Computed values

compound & system & theory & remark & result & lab value \\
\hline
rutile-type TiO2 with 2 substitutional Sc on the Ti sublattice and 1 vacancy on the O sublattice per 8-formula-unit cell & coherent epitaxial (101) film on IrO2, most stable of the arrangements tested, P1 structure & DFT-LDA & not checked against measurements & calculated bandgap 2.28 eV & - \\
P42/nmc tetragonal Hf0.5Zr0.5O2, Eu on 18.8% of cation sites, compensating O vacancies on 4.69% of O sites & cell and ions relaxed to zero stress, single Hf13Zr13Eu6O61 SQS cell & HSE06 hybrid DFT & not checked against measurements; the tetragonal cell is distorted, and is tetragonal only on average; nearer to cubic than to tetragonal; 4f levels left out & calculated bandgap (counting any defect levels) 5.58 eV & - \\
Sr-substituted m-phase Hf0.5Zr0.5O2 (P21/c) with a Sr cation fraction of 3.12% and a compensating O-vacancy fraction of 1.56% & cell and ions relaxed to zero stress, single Zr16Hf15SrO63 SQS cell & r2SCAN+rVV10 & not checked against measurements & calculated bandgap (counting any defect levels) 4.24 eV & - \\
P42/nmc tetragonal HfO2, Al on 6.25% of cation sites, compensating O vacancies on 1.56% of O sites & in-plane lattice fixed to the polar phase's (111) plane at +1% biaxial strain, most stable orientation of this phase, one Hf30Al2O63 special quasirandom structure & r2SCAN meta-GGA & not checked against measurements; the tetragonal cell is distorted, and is tetragonal only on average & calculated bandgap (counting any defect levels) 4.84 eV & - \\
Hf0.5Zr0.5O2 (polar orthorhombic, No. 29) doped with La and Ta on 6.25% and 6.25% of the cation sites respectively & stress-free, one SQS (Hf14Zr14La2Ta2O64), homogeneous switching, polar layers become spacers and spacers become polar & HSE06 on r2SCAN+rVV10 geometries & another path to the same state is lower & calculated bandgap (at the transition state) 5.70 eV & - \\
B1-phase GaN with Mg occupying 12.5% and Hf occupying 12.5% of cation sites & cell and ions relaxed to zero stress, single Ga36Mg6Hf6N48 SQS cell & HSE06 on r2SCAN+rVV10 geometries & this method missed its lab check & calculated bandgap (counting any defect levels) 2.74 eV & - \\
Ce-substituted Pca2₁ ZrO2, 6.25% of cation sites & in-plane lattice fixed to the polar phase's (111) plane at -2% biaxial strain, most stable orientation of this phase, one Zr30Ce2O64 special quasirandom structure & DFT-LDA & not checked against measurements & calculated bandgap (counting any defect levels) 2.23 eV & - \\
RP-type layered perovskite Sr3Zr2O7 & (001) film at 0% biaxial strain, space group Cmc21 & GGA-PBEsol & not checked against measurements & calculated bandgap 3.78 eV & - \\
wurtzite-structure ZnO with 41.7% of its cation sites occupied by Be & cell and ions relaxed to zero stress, single Zn28Be20O48 SQS cell & GGA-PBEsol & the same calculation in HSE06 missed its lab check & calculated bandgap (counting any defect levels) 2.10 eV & - \\
wz-AlN:Ca,Ta with 16.7% Ca and 8.33% Ta as percentages of all cation sites & cell and ions relaxed to zero stress, single Al36Ca8Ta4N48 SQS cell & DFT-LDA & the same calculation in HSE06 missed its lab check & calculated bandgap (counting any defect levels) 1.67 eV & - \\
anatase TiO2 with 3 Ti replaced by Ge in a supercell of 8 formula units & single SQS, zero stress, space group P2 & GGA-PBEsol & not checked against measurements & calculated bandgap 2.33 eV & - \\
rutile titanium dioxide & - & DD-PBE0 on r2SCAN+rVV10 geometries & - & calculated bandgap 3.00 eV & band gap 3.1 eV (rutile, nominal reported gap) \\
monoclinic (P21/c) ZrO2 with Se on 6.25% of the anion sites & stress-free, Zr32O60Se4 cell & GGA-PBEsol & not checked against measurements & calculated bandgap (counting any defect levels) 1.56 eV & - \\
dysprosium aluminate perovskite & - & HSE06 on r2SCAN+rVV10 geometries & 4f levels left out & calculated bandgap 7.43 eV & - \\
wz-AlN:Ca,Si with 8.33% Ca and 8.33% Si as percentages of all cation sites & film orientation (0001), -3% biaxial strain, single quasi-random Al40Ca4Si4N48 supercell, lowest unconstrained path located for switching 48 formula units & HSE06 on r2SCAN+rVV10 geometries & - & calculated bandgap (at the transition state) 4.32 eV & - \\
rutile TiO2 & (111) film at 25% of the full misfit strain on MoO2, space group C2/c & HSE06 on r2SCAN+rVV10 geometries & not checked against measurements & calculated bandgap 3.43 eV & - \\